## Li+Y co-substituted rocksalt ZnO (cation-site fractions: 8.33% Li, 8.33% Y), 0 GPa, Zn40Li4Y4O48 quasirandom supercell, single configuration
r2SCAN+rVV10 results
remark: the same calculation in HSE06 missed its lab check
calculated bandgap (counting any defect levels): 2.02 eV

## the reaction Ir(MeCp)(chd)* → Ir(chd)* + (MeCp)* on Ir(211) precovered with 1.6 (MeCp) per nm², 1.82 nm² cell, chd: 1,3-cyclohexadiene
RPBE//rev-vdW-DF2 results
remark: the top lies below the separated reactants or products
apparent activation energy relative to the gas-phase reactant: 0.63 eV
change in transition-state energy from the clean surface, with both energies relative to the gas: 1.84 eV